compound, space group, system, functional, result
orthorhombic hafnium nitride Hf2N, Pnnm, "(001) surface plane, 9.6 Å thick layer", HISS+SOC, density of states within about 0.2 eV of the Fermi level 0.411 states/eV per atom
Li2CuAs, P-3m1, "Cd substituting for Li, 1 in 36", PET-OMAD-S (machine-learned potential), substitution energy 1.37 eV